Relaxed structures from a DFT study of Si on Hf's site in a stack of amorphous HfO2 between TiN(001) electrodes

They can include metastable forms and reference structures, such as a clean host or a free molecule. Learned potentials proposed many of the starting structures, and made any amorphous part.

A periodic cell (Hf52N65O106SiTi65), relaxed in r2SCAN:
289
Lattice="10.79 0 0 0 10.79 0 -0.3902 -0.1193 27.2244" pbc="T T T"
Ti 5.694 5.715 0.04
N 1.142 6.933 0.043
N 9.421 8.638 0.006
N 0.319 0.305 0.07
Ti 2.4 0.71 0.052
N 4.474 1.153 0.076
Ti 6.531 1.666 0.077
N 8.62 1.982 0.077
Ti 10.688 2.304 0.097
Ti 8.158 4.062 0.069
Ti 1.616 4.918 0.061
N 7.77 6.142 0.062
Ti 9.844 6.549 0.092
Ti 3.239 7.335 0.065
Ti 7.311 8.135 0.077
Ti 0.747 9.031 0.109
Ti 4.869 9.87 0.083
Ti 9.064 10.764 0.119
N 2.392 0.728 2.14
N 6.536 1.57 2.147
N 10.694 2.386 2.135
Ti 1.994 2.794 2.104
N 4.05 3.225 2.1
Ti 6.115 3.631 2.104
N 8.191 4.055 2.139
Ti 10.281 4.47 2.098
N 1.567 4.87 2.119
Ti 3.621 5.301 2.1
N 5.702 5.712 2.109
N 3.222 7.366 2.128
Ti 5.302 7.788 2.143
N 7.362 8.209 2.135
Ti 9.438 8.61 2.092
Ti 2.81 9.444 2.064
Ti 6.936 10.297 2.076
Ti 0.316 0.325 2.169
Ti 4.469 1.143 2.152
Ti 8.614 1.978 2.162
Ti 7.772 6.137 2.155
N 9.855 6.54 2.151
Ti 1.148 6.938 2.156
N 0.733 9.028 2.166
N 4.875 9.862 2.155
N 9.03 10.7 2.163
Ti 10.681 2.389 4.228
N 1.97 2.805 4.232
Ti 4.043 3.235 4.234
N 6.117 3.637 4.231
Ti 8.191 4.052 4.243
N 10.273 4.467 4.232
Ti 1.568 4.878 4.221
N 3.628 5.296 4.24
Ti 5.693 5.712 4.237
N 1.144 6.955 4.244
Ti 3.216 7.383 4.241
N 5.297 7.784 4.24
N 0.308 0.315 4.276
Ti 2.382 0.716 4.282
N 4.46 1.148 4.272
Ti 6.548 1.549 4.27
N 8.613 1.975 4.261
N 7.784 6.129 4.252
Ti 9.86 6.547 4.269
Ti 7.375 8.218 4.256
N 9.444 8.617 4.261
Ti 0.73 9.038 4.259
N 2.806 9.446 4.256
Ti 4.878 9.851 4.273
N 6.952 10.278 4.262
Ti 9.024 10.684 4.29
Ti 4.457 1.166 6.338
Ti 6.116 3.609 6.342
N 8.193 4.042 6.348
Ti 10.285 4.465 6.343
N 5.707 5.709 6.324
Ti 1.127 6.959 6.327
N 3.222 7.371 6.348
Ti 5.312 7.816 6.342
Ti 0.31 0.332 6.386
N 2.381 0.748 6.372
N 6.527 1.551 6.401
Ti 8.586 1.974 6.367
N 10.674 2.391 6.385
Ti 1.954 2.802 6.352
N 4.04 3.21 6.352
N 1.556 4.88 6.372
Ti 3.641 5.262 6.397
Ti 7.786 6.121 6.36
N 9.863 6.537 6.369
N 7.379 8.207 6.365
Ti 9.458 8.609 6.409
N 0.726 9.038 6.368
Ti 2.797 9.467 6.445
N 4.874 9.876 6.38
Ti 6.947 10.276 6.428
N 9.023 10.689 6.406
Ti 2.302 0.792 8.415
N 1.934 2.819 8.44
Ti 4.055 3.241 8.424
N 6.115 3.617 8.399
Ti 8.186 3.984 8.403
N 10.275 4.466 8.438
Ti 5.694 5.73 8.378
Ti 9.949 6.506 8.439
N 1.158 6.964 8.435
Ti 3.234 7.332 8.351
N 5.302 7.793 8.448
Ti 7.363 8.228 8.428
Ti 0.732 8.998 8.419
Ti 4.91 9.838 8.422
Ti 6.554 1.553 8.52
N 8.583 1.967 8.519
Ti 10.65 2.455 8.533
Ti 1.514 4.871 8.494
N 3.631 5.292 8.544
N 7.791 6.113 8.487
Ti 9.03 10.707 8.487
N 0.311 0.341 8.577
N 9.492 8.606 8.579
N 2.827 9.424 8.558
N 6.944 10.239 8.621
N 4.406 1.205 8.847
O 8.188 4.08 10.448
O 5.704 5.684 10.436
O 10.393 2.307 10.518
O 7.606 8.163 10.487
O 0.788 9.241 10.536
O 2.443 0.671 10.575
O 6.687 1.296 10.571
O 3.991 3.091 10.583
O 1.661 5.14 10.567
Hf 7.656 6 10.627
O 9.818 6.48 10.591
Si 4.048 1.361 10.698
Hf 3.748 5.202 10.71
Hf 2.867 9.24 10.674
O 9.051 10.614 10.688
O 4.693 10.349 10.764
O 3.41 7.324 11.024
Hf 0.279 0.58 11.193
Hf 9.709 8.503 11.151
Hf 6.751 10.013 11.207
Hf 8.31 2.277 11.282
Hf 0.509 5.563 12.144
O 4.09 1.502 12.448
O 5.651 8.473 12.488
O 8.317 9.02 12.618
O 7.625 6.128 12.684
O 1.282 1.298 12.792
O 9.604 1.542 12.818
O 7.223 3.065 12.782
O 4.216 5.349 12.772
O 10.488 7.389 12.76
O 2.635 9.215 12.807
O -0.113 9.887 12.796
O 6.985 0.266 12.963
O 1.873 3.943 12.999
O 9.995 4.296 12.959
Hf 3.969 7.435 13.228
O 1.869 6.556 13.492
Hf 3.778 3.519 13.593
Hf 2.829 0.381 13.699
Hf 7.14 7.801 13.75
Hf 8.978 10.628 13.797
Hf 0.392 2.812 13.923
Hf 7.773 4.506 13.906
Hf 0.832 8.424 14.113
O 5.454 7.123 14.638
O 4.446 10.262 14.71
Hf 6.144 0.677 14.785
O 2.482 2.142 14.76
O 4.979 2.28 14.961
O 7.369 9.377 15.012
O 6.258 4.665 15.148
O 2.943 7.854 15.143
O 1.758 10.112 15.14
O 8.085 1.152 15.178
O 8.17 6.527 15.34
O 9.931 9.565 15.325
O 8.963 3.856 15.384
O 3.444 4.465 15.396
O 0.591 4.596 15.406
O -0.045 1.536 15.497
Hf 2.061 5.934 15.576
O 0.301 7.13 15.764
Hf 9.763 5.5 16.392
Hf 6.228 6.212 16.378
Hf 3.745 9.385 16.424
Hf 3.558 2.597 16.55
Hf 0.44 10.619 16.635
O 6.242 -0.038 16.739
Hf 9.07 2.277 16.652
Hf 8.055 9.611 16.925
O 3.268 0.656 17.03
O 4.808 7.759 17.094
O 9.372 0.405 17.411
O 2.11 6.339 17.649
O 7.411 2.414 17.689
O 10.231 3.635 17.695
O 7.689 5.265 17.7
O 1.988 9.276 17.697
O 5.025 5.194 17.791
O 7.274 7.871 17.839
O 4.985 2.49 17.944
O 2.409 3.564 17.959
O 10.152 9.083 17.984
O 1.032 1.08 18.131
O 10.064 6.399 18.26
Hf 0.814 7.72 18.511
O 4.496 9.879 18.453
Hf 5.982 0.813 18.669
Hf 6.41 3.85 18.665
O 7.598 10.405 18.843
Hf 3.303 5.215 18.931
Hf 2.693 0.106 19.046
Hf 5.394 8.097 19.036
Hf 0.702 2.875 19.12
Hf 8.323 6.517 19.4
Hf 9.548 10.378 19.587
O 9.757 1.598 19.788
O 3.803 7.044 19.908
O 6.827 2.116 20.073
O 6.388 6.634 20.079
O 0.726 10.039 20.11
O 4.441 1.008 20.163
O 4.705 4.203 20.21
O 7.622 4.54 20.231
O 8.665 8.476 20.188
O 1.969 1.633 20.421
O 2.069 4.353 20.381
O 1.16 7.08 20.38
O 10.349 3.822 20.543
O 5.972 9.353 20.585
O 3.073 9.641 20.748
Hf 8.543 2.801 20.857
O 9.372 6.249 21.194
Hf 3.442 2.847 21.485
Hf 0.448 5.356 21.501
Hf 5.762 5.364 21.669
Hf 1.524 -0.017 21.836
Hf 2.799 7.639 21.756
Hf 7.668 9.066 21.836
Hf 4.732 10.44 21.795
O 9.072 10.62 21.785
O 3.316 0.96 22.544
O 4.176 6.168 22.648
O 6.665 7.237 22.633
O 4.981 3.506 22.693
O 8.432 2.37 22.768
O 1.726 6.236 22.817
O 4.293 8.665 22.758
O 2.22 3.545 22.945
O 1.733 9.114 22.92
O 7.095 4.782 23.012
O 6.445 10.376 22.951
O 0.549 1.202 23.053
O 10.085 4.809 23.119
Hf 8.553 6.202 23.065
O 8.997 8.209 23.108
Hf 9.441 0.988 23.59
Hf 2.955 5.236 24.298
Hf 5.175 7.556 24.291
Hf 5.932 3.596 24.607
Hf 1.723 2.389 24.675
O 5.12 5.557 24.985
O 3.086 7.257 24.981
Hf 2.322 9.274 24.981
O 8.563 10.522 24.957
O 6.105 1.615 25.076
O 10.35 2.303 25.058
O 3.609 3.311 25.099
Hf 9.84 4.317 25.111
O 9.249 6.389 25.06
O 6.936 8.277 25.12
Hf 9.203 8.475 25.127
O 4.542 9.537 25.124
Hf 6.393 10.447 25.07
O 2.132 0.507 25.17
O 7.855 3.889 25.247
O 1.195 4.565 25.154
O 0.335 8.933 25.219
N 1.603 2.639 27.073
N 5.723 3.559 27.072
N 2.427 9.296 27.144
Ti 3.671 3.096 27.217
N 9.897 4.336 27.213
N 3.237 5.182 27.189
N 4.912 7.657 27.214
N 6.559 10.209 27.185

A periodic cell (Hf52N65O106SiTi65), relaxed in r2SCAN:
289
Lattice="10.79 0 0 0 10.79 0 -0.3902 -0.1193 27.2244" pbc="T T T"
Ti 2.397 0.712 0.048
Ti 5.694 5.716 0.035
N 1.14 6.935 0.038
N 9.42 8.64 0.004
N 0.319 0.308 0.065
N 4.474 1.156 0.072
Ti 6.531 1.669 0.072
N 8.619 1.984 0.074
Ti 10.688 2.306 0.094
Ti 8.159 4.065 0.067
Ti 1.615 4.92 0.058
N 7.77 6.144 0.057
Ti 9.844 6.55 0.089
Ti 3.239 7.338 0.059
Ti 7.31 8.135 0.071
Ti 0.749 9.033 0.106
Ti 4.868 9.874 0.077
Ti 9.064 10.766 0.116
N 2.391 0.731 2.135
N 6.537 1.573 2.141
N 10.693 2.389 2.132
Ti 1.993 2.798 2.095
N 4.05 3.229 2.096
Ti 6.115 3.633 2.095
N 8.19 4.056 2.136
Ti 10.278 4.472 2.096
N 1.566 4.873 2.115
Ti 3.622 5.303 2.097
N 5.702 5.714 2.104
N 9.854 6.542 2.148
Ti 1.148 6.939 2.15
N 3.221 7.368 2.122
Ti 5.301 7.79 2.136
N 7.362 8.211 2.128
Ti 9.439 8.612 2.09
Ti 2.809 9.447 2.057
N 4.875 9.864 2.145
Ti 6.938 10.299 2.071
Ti 0.314 0.328 2.164
Ti 4.468 1.147 2.15
Ti 8.614 1.981 2.157
Ti 7.77 6.139 2.15
N 0.732 9.031 2.16
N 9.03 10.703 2.159
Ti 10.681 2.392 4.225
N 1.968 2.809 4.229
Ti 4.041 3.245 4.234
N 6.117 3.641 4.228
Ti 8.19 4.054 4.242
N 10.272 4.47 4.23
Ti 1.565 4.88 4.217
N 3.627 5.301 4.233
Ti 5.694 5.713 4.231
N 7.784 6.131 4.247
N 1.141 6.958 4.237
Ti 3.214 7.385 4.233
N 5.296 7.785 4.229
N 2.805 9.45 4.248
N 0.305 0.317 4.272
Ti 2.374 0.718 4.271
N 4.46 1.151 4.259
Ti 6.553 1.556 4.26
N 8.615 1.978 4.259
Ti 9.859 6.547 4.265
Ti 7.377 8.219 4.251
N 9.443 8.618 4.254
Ti 0.728 9.041 4.251
Ti 4.879 9.848 4.26
N 6.953 10.281 4.254
Ti 9.023 10.689 4.281
Ti 4.46 1.164 6.282
Ti 6.112 3.604 6.343
N 8.19 4.041 6.346
Ti 10.285 4.465 6.34
N 5.706 5.712 6.319
Ti 1.119 6.962 6.318
N 3.22 7.376 6.332
Ti 5.315 7.827 6.326
Ti 0.321 0.339 6.381
N 2.388 0.754 6.364
N 6.521 1.552 6.402
Ti 8.575 1.971 6.37
N 10.674 2.393 6.384
Ti 1.961 2.805 6.354
N 4.04 3.211 6.35
N 1.554 4.882 6.368
Ti 3.64 5.263 6.381
Ti 7.787 6.12 6.354
N 9.86 6.538 6.363
N 7.378 8.211 6.355
Ti 9.454 8.612 6.397
N 0.728 9.043 6.363
Ti 2.803 9.478 6.434
N 4.874 9.882 6.373
Ti 6.933 10.281 6.415
N 9.023 10.692 6.402
Ti 3.224 7.353 8.314
Ti 2.312 0.779 8.413
N 1.935 2.824 8.442
Ti 4.051 3.264 8.415
N 6.108 3.621 8.408
Ti 8.178 3.982 8.403
N 10.274 4.467 8.435
Ti 5.691 5.738 8.37
Ti 9.947 6.507 8.433
N 1.154 6.97 8.424
N 5.301 7.791 8.421
Ti 7.372 8.229 8.415
Ti 0.725 9.002 8.415
Ti 6.543 1.545 8.546
N 8.583 1.967 8.519
Ti 10.656 2.455 8.534
Ti 1.51 4.881 8.493
N 3.625 5.312 8.54
N 7.789 6.112 8.484
N 2.82 9.431 8.549
Ti 4.918 9.816 8.461
Ti 9.032 10.708 8.482
N 0.315 0.343 8.559
N 9.491 8.604 8.565
N 6.958 10.24 8.585
N 4.407 1.245 9.027
O 8.184 4.08 10.447
O 5.701 5.702 10.43
O 10.402 2.3 10.517
O 7.607 8.159 10.481
O 0.774 9.249 10.532
O 2.424 0.679 10.589
O 6.74 1.249 10.577
O 3.872 3.229 10.637
O 1.643 5.173 10.566
Hf 7.658 6 10.629
O 9.814 6.481 10.591
O 4.796 9.956 10.608
Si 3.882 1.575 10.714
Hf 3.73 5.306 10.72
Hf 2.888 9.243 10.671
O 9.079 10.595 10.68
O 3.391 7.34 11.079
Hf 0.267 0.565 11.207
Hf 9.71 8.502 11.154
Hf 6.735 9.981 11.212
Hf 8.321 2.271 11.276
Hf 0.504 5.567 12.155
O 4.087 1.487 12.395
O 5.669 8.45 12.558
O 8.322 9.005 12.63
O 7.627 6.113 12.688
O 1.287 1.299 12.802
O 9.603 1.528 12.817
O 7.225 3.052 12.78
O 4.221 5.384 12.788
O 10.484 7.388 12.77
O 2.646 9.243 12.811
O -0.112 9.884 12.808
O 6.967 0.24 12.986
O 1.871 3.959 13.009
O 9.994 4.287 12.961
Hf 3.985 7.464 13.267
O 1.863 6.569 13.512
Hf 3.774 3.565 13.611
Hf 2.832 0.392 13.723
Hf 7.163 7.782 13.779
Hf 8.969 10.619 13.803
Hf 0.393 2.81 13.931
Hf 7.777 4.489 13.905
Hf 0.827 8.433 14.117
O 5.468 7.114 14.679
O 4.449 10.254 14.714
Hf 6.148 0.671 14.796
O 2.473 2.163 14.765
O 4.958 2.266 14.933
O 7.382 9.37 15.03
O 1.758 10.124 15.141
O 8.085 1.152 15.183
O 6.264 4.648 15.156
O 2.948 7.865 15.161
O 9.94 9.561 15.328
O 8.971 3.847 15.386
O 3.451 4.481 15.405
O 0.594 4.599 15.414
O 8.178 6.512 15.356
O -0.044 1.536 15.505
Hf 2.053 5.947 15.582
O 0.302 7.135 15.783
Hf 9.764 5.491 16.403
Hf 6.229 6.197 16.391
Hf 3.758 9.386 16.439
Hf 3.557 2.596 16.555
Hf 0.441 10.618 16.641
O 6.238 -0.052 16.75
Hf 9.071 2.273 16.658
Hf 8.061 9.6 16.94
O 3.271 0.657 17.031
O 4.806 7.753 17.116
O 9.374 0.4 17.415
O 7.412 2.405 17.696
O 10.232 3.633 17.7
O 7.694 5.252 17.712
O 2.112 6.339 17.658
O 1.99 9.278 17.699
O 5.025 5.181 17.797
O 7.277 7.862 17.849
O 4.99 2.482 17.94
O 2.412 3.561 17.96
O 10.15 9.079 17.991
O 1.035 1.081 18.134
O 10.066 6.394 18.27
Hf 0.813 7.719 18.513
O 4.495 9.879 18.464
Hf 5.983 0.807 18.676
Hf 6.412 3.841 18.674
Hf 3.304 5.214 18.937
O 7.601 10.403 18.851
Hf 5.395 8.094 19.048
Hf 2.693 0.105 19.052
Hf 0.703 2.874 19.126
Hf 8.324 6.512 19.407
Hf 9.55 10.376 19.597
O 9.759 1.596 19.79
O 3.805 7.04 19.916
O 6.827 2.112 20.079
O 6.388 6.628 20.084
O 0.729 10.04 20.112
O 4.44 1.01 20.168
O 4.705 4.199 20.214
O 7.622 4.536 20.241
O 8.664 8.474 20.194
O 1.968 1.632 20.425
O 2.067 4.351 20.381
O 1.162 7.08 20.383
O 10.35 3.818 20.549
O 5.973 9.356 20.589
O 3.073 9.642 20.752
Hf 8.545 2.797 20.863
O 9.375 6.248 21.197
Hf 3.443 2.846 21.489
Hf 0.449 5.354 21.505
Hf 5.76 5.362 21.675
Hf 1.524 -0.017 21.84
Hf 2.798 7.639 21.761
Hf 7.668 9.066 21.84
Hf 4.732 10.441 21.8
O 9.074 10.62 21.786
O 3.315 0.961 22.548
O 6.665 7.238 22.635
O 4.981 3.506 22.696
O 4.174 6.167 22.651
O 8.429 2.369 22.773
O 1.724 6.238 22.821
O 4.295 8.664 22.759
O 2.218 3.548 22.944
O 1.732 9.114 22.921
O 7.094 4.783 23.017
O 6.446 10.379 22.952
O 0.548 1.206 23.052
O 10.083 4.807 23.119
Hf 8.553 6.201 23.067
O 8.999 8.208 23.108
Hf 9.442 0.99 23.595
Hf 2.955 5.239 24.301
Hf 5.174 7.557 24.294
Hf 5.933 3.597 24.612
Hf 1.722 2.392 24.676
O 5.119 5.559 24.986
O 3.086 7.259 24.98
Hf 2.322 9.277 24.981
O 8.564 10.522 24.957
O 6.105 1.616 25.073
O 10.349 2.304 25.058
O 3.608 3.312 25.097
Hf 9.84 4.318 25.111
O 9.249 6.389 25.059
O 6.938 8.279 25.118
Hf 9.204 8.475 25.126
O 4.542 9.541 25.121
Hf 6.394 10.449 25.07
O 2.131 0.509 25.166
O 7.857 3.889 25.246
O 1.194 4.567 25.153
O 0.335 8.936 25.216
N 1.602 2.641 27.069
N 5.723 3.562 27.066
N 2.427 9.298 27.141
Ti 3.67 3.097 27.213
N 9.898 4.338 27.213
N 3.236 5.183 27.185
N 4.912 7.659 27.206
N 6.558 10.211 27.183
